Simulation summary

Q: What does r2SCAN+rVV10 give for Cs6Ta5ReOCl4F30 [P1]?
A: The formation energy is -3.23 eV/atom.

Task: estimate the r2SCAN result for TiVSi4 [F222].
Answer: formation energy -0.48 eV/atom

Q: What does r2SCAN+U give for MoO2 [I4/m]?
A: The formation energy is -1.80 eV/atom.
In experiments on MoO2 (P21/c), the formation enthalpy is -140 kcal/mol.

Task: estimate the r2SCAN result for Co2Al9 [P2_1/c].
Answer: formation energy -0.28 eV/atom
As measured, Co2Al9 (P21/c) has a formation enthalpy of -330 kJ/mol.

Task: estimate the HSE06 result for MgMo2S4 [P-1].
Answer: formation energy -1.03 eV/atom

Q: What does SCAN give for ScRh3C [Pm-3m]?
A: The formation energy is -0.56 eV/atom.

Task: estimate the r2SCAN result for Ta3W2B12 [R-3m].
Answer: formation energy -0.45 eV/atom

Q: What does r2SCAN give for ZnAl2SnSb4 [I-4]?
A: The formation energy is -0.18 eV/atom.